CsGd(SeO4)2 (P-3, #147) by r2SCAN meta-GGA => number of 5p electrons per cesium atom in filled states 6.0, Cs 5p-band center vs. VBM (occupied states) -5.17 eV, number of 5d electrons per gadolinium atom in filled states 1.1, Gd 5d-band center vs. VBM (occupied states) -3.04 eV, number of 4f electrons per gadolinium atom in filled states 7.1, Gd 4f-band center vs. VBM (occupied states) -2.02 eV